DFT results

r2SCAN+U run on ilmenite-type manganese metastannate (remark: without LO-TO splitting) finished: top optical phonon = 616 cm⁻¹
DFT (r2SCAN) run on RbAl(SO4)2 (P-3m1) (remark: has imaginary modes; without LO-TO splitting) finished: top optical phonon = 1314 cm⁻¹
r2SCAN+U run on monoclinic double perovskite CrSr2SbO6 (C2/m, monoclinic) (remark: without LO-TO splitting) finished: top optical phonon = 794 cm⁻¹
r2SCAN+rVV10 run on caesium tetrabromocadmate (P21/c, monoclinic) (remark: has imaginary modes; without LO-TO splitting) finished: top optical phonon = 199 cm⁻¹